{"compound": "clean C54-TiSi2(001)", "system": "surface Ti atom (bonded to 5 Si, and to Br of the adsorbate; 0.1 Å above the adsorbate-free surface's top heavy atom) beside adsorbed atomic Br, surface concentration Γ = 0.64 nm⁻²", "method": "RPBE ΔSCF on r²SCAN+rVV10 geometries", "remark": "its lab check passed, but had no case like this; the thin slab distorts; the surface is metastable, as it has a lower form; includes a rearrangement of the slab; a bond of the surface opens", "Ti 2p3/2 binding energy shift relative to the substrate peak [eV]": 0.76}
{"compound": "TiN(111), with a full layer of NH in the places of the next N", "system": "Ti atom (in F3Ti; bonded to 3 F, and to N of the surface) of the adsorbed product of the step N-H* + TiF4 → N-TiF3* + HF, coverage 1.08 per nm²", "method": "RPBE ΔSCF on r²SCAN+rVV10 geometries", "remark": "not checked against measurements; an idealized termination; the product may have lower forms; less sure for a transition metal in a compound", "E_B(Ti 2p3/2) + Φ(adsorbate-free surface) − E_B(Ti 2p3/2 of Ti bonded to 4 F in gas-phase TiF4) [eV]": -8.28}
{"compound": "TiO2(001) (anatase, hydroxylated, terminal OH at 4.7 nm⁻²)", "system": "surface Ti atom (bonded to 5 O, and to F of the adsorbate; 1.7 Å below the adsorbate-free surface's top heavy atom; one of 2 alike) beside intact adsorbed SiF4, surface concentration Γ = 0.78 nm⁻²", "method": "PBEsol ΔSCF on r²SCAN+rVV10 geometries", "remark": "its lab check passed, but had no case like this; the real surface's full reconstruction is left out; less sure for a transition metal in a compound", "Ti 2p3/2 binding energy shift relative to the substrate peak [eV]": 0.11}
{"compound": "hydroxylated m-HfO2(-111) with terminal and bridging OH coverages of 2.3 and 2.3 nm⁻²", "system": "Ti atom (in C6H15O3Ti; bonded to 3 O, and to 2 O of the surface) of the adsorbed product of the step O-Ti(OiPr)3* + H2O → O-Ti(OH)(OiPr)2* + iPrOH (earlier: Ti(OiPr)4 binds at O-H and loses OiPr as iPrOH), surface concentration Γ = 0.76 nm⁻²", "method": "r²SCAN ΔSCF on r²SCAN+rVV10 geometries", "remark": "not checked against measurements; the product may have lower forms; less sure for a transition metal in a compound", "core-level Ti 2p3/2 binding-energy shift (relative to Ti bonded to 4 O in gaseous Ti(OiPr)4) [eV]": 0.22, "initial-state part of the Ti 2p3/2 shift (relative to Ti bonded to 4 O in gaseous Ti(OiPr)4) [eV]": 1.24, "final-state (screening) part of the Ti 2p3/2 shift (relative to Ti bonded to 4 O in gaseous Ti(OiPr)4) [eV]": -1.02}